Q: What does TASK give for CdBi2S4 [R-3m] (uniaxially strained by +0.75% along [1-100])?
A: The calculated smallest direct gap is 2.010 eV.

Task: estimate the TPSS result for potassium cyanide [R3m].
Answer: hole mass (harmonic mean over directions) 3.545 m_e